DFT results

Within DFT-PBEsol, the band of the bend of OH bonded to Si (2 modes per cell) at the reacting site before the step O-HfI3* + H2S → O-HfI2(SH)* + HI (earlier: HfI4 binds at O-H and loses I as HI) on SiO2(101) (α-cristobalite, 4.9 single silanols/nm²) (1.6 nm² per periodic cell) (remark: not checked against measurements) is found to have an infrared intensity (per cell, field normal to the surface) of 100 km/mol.
Within r2SCAN on HSE06 geometries, Sc_Zr in monoclinic zirconia (charge 0, spin 1/2, about C1 symmetry, nucleus: Zr with 7 O at 2.04 to 2.24 Å, 2.17 Å from the atom with the most spin) (remark: a lower, rearranged state exists; the isotropic part is numerically unsure by about 3 MHz; the isotropic part lacks core polarization; in a test radical the isotropic part was over 25% off the all-electron value) is found to have an isotropic ⁹¹Zr hyperfine coupling a of 10.1 MHz.
Within DFT-HSE06, the Ca_Al–Sc_Al pair in 2H-aluminum nitride (charge 0, spin 1/2, about C1 symmetry, nucleus: Al with 4 N at 1.85 to 1.93 Å, 1.93 Å from the atom with the most spin) is found to have a quadrupole coupling eQVzz/h of ²⁷Al of 9.75 MHz, a field-gradient asymmetry η of 0.23, a net spin on the atom (in its Voronoi cell) of -0.001 electrons, a net s spin on the atom (in its PAW sphere) of -0.002 electrons, a net p spin on the atom (in its PAW sphere) of -0.005 electrons and a net d spin on the atom (in its PAW sphere) of 0.003 electrons.
Within PBEsol on r2SCAN geometries, Au substituting for Ti in amorphous Ru50Ti50 (averaged over the different sites) (remark: not checked against measurements; a learned potential made the glass; only 1 site gave a value; sites were chosen for an easy hop of the host's atom) is found to have a binding energy to a neighbouring Ti vacancy (positive if they attract) of 0.15 eV and a barrier to hop into a neighbouring Ti vacancy of 0.95 eV.